Crystal	Functional	Remark	Valence offset (film less substrate) [eV]	Conduction offset (film less substrate) [eV]
DyCl3(001) [Cmcm]/Ge(100) [Fd-3m] heterojunction	r2SCAN+rVV10 with HSE06 band edges	4f levels left out	-3.67	0.443
YVO4(110) [I41/amd]/SrS(100) [Fm-3m] heterojunction	r2SCAN+rVV10 with HSE06 band edges	-	-3.22	-2.18
LiZnP(110) [F-43m]/Ge(110) [Fd-3m] heterojunction, lattice match 2	r2SCAN+rVV10 with HSE06 band edges	-	-0.941	0.240
TiO2(100) [P42/mnm]/KN3(101) [I4/mcm] heterojunction	r2SCAN+rVV10 with HSE06 band edges	-	-0.949	-3.09